* one-layer CuYP2Se6 sheet adopting the CuInP2S6 structure, relaxed from a polar starting point, upward polarization: DFT-PBEsol (remark: not checked against measurements; another form is lower than the polar one) lattice parameter 6.427 Å, thickness measured from the bottom atomic plane to the top atomic plane 3.49 Å, OOP 2D polarization (positive when pointing up) 2.21 pC/m, electrostatic potential difference (top vacuum minus bottom vacuum) 0.250 V
* an antiparallel bilayer of MgBr2 sliding from AbC AcB to AbC BaC stacking, sites lettered from the bottom, anions in capitals: r2SCAN+rVV10 lattice parameter fixed to that of the isolated monolayer 3.821 Å
* one-layer CuAlP2Se6 sheet adopting the CuInP2S6 structure, relaxed from a polar starting point, upward polarization: r2SCAN+rVV10 (remark: another form is lower than the polar one) lattice parameter 6.293 Å
* parallel bilayer GaSe-type AlSe, AbbA BccB to AbbA CaaC sliding pathway, anion positions in capital letters, lowest atomic plane first: r2SCAN+rVV10 lattice parameter fixed to that of the isolated monolayer 3.741 Å
* AbbA–CaaC–AccA–CaaC-stacked 4L GaSe, anion positions in capital letters, lowest atomic plane first: optB86b-vdW (remark: not checked against measurements) lattice parameter fixed to that of the isolated monolayer 3.773 Å, electrostatic potential of the top vacuum region relative to the bottom one 24.2 mV, OOP 2D polarization (positive when pointing up) 0.214 pC/m
* bilayer of HfSSe (S-Hf-Se from the bottom) on HfSSe (Se-Hf-S from the bottom) sliding from AcB CaB to AcB AbC stacking, anion positions in capital letters, lowest atomic plane first: r2SCAN+rVV10 (remark: not checked against measurements) lattice parameter fixed to that of the isolated monolayer 3.687 Å, lone-HfSSe-layer potential step magnitude on this lattice 0.055 V, change in electrostatic potential difference across the slab (vacuum above minus vacuum below) 27.3 mV, out-of-plane 2D switchable polarisation (magnitude of ΔPz/2) 0.121 pC/m, Eb 16.12 meV/Å^2, potential energy barrier for sliding one layer over the other 12.30 meV per unit cell
* bilayer of ZrSSe (S-Zr-Se from the bottom) on ZrSSe (Se-Zr-S from the bottom) sliding from AcB CaB to AcB AbC stacking, anion positions in capital letters, lowest atomic plane first: r2SCAN+rVV10 (remark: not checked against measurements) lattice parameter fixed to that of the isolated monolayer 3.733 Å, lone-ZrSSe-layer potential step magnitude on this lattice 0.072 V, change in electrostatic potential difference across the slab (vacuum above minus vacuum below) 13.8 mV, out-of-plane 2D switchable polarisation (magnitude of ΔPz/2) 0.061 pC/m, Eb 15.88 meV/Å^2, potential energy barrier for sliding one layer over the other 12.29 meV per unit cell
* two α-In2Se3-type In2S3 layers, the upper one fourfold side up and the lower one fourfold side down, sliding from AbBcA BaCcB to AbBcA CbAaC stacking, 2 GPa out-of-plane compression, bottom-to-top site notation, anions capitalized: optB86b-vdW (remark: not checked against measurements; a layer's own planes slip at some shifts, so it may keep its form only by symmetry) lattice parameter fixed to that of the isolated monolayer 3.882 Å, change in electrostatic potential difference across the slab (vacuum above minus vacuum below) -37.3 mV, out-of-plane 2D switchable polarisation (magnitude of ΔPz/2) 0.165 pC/m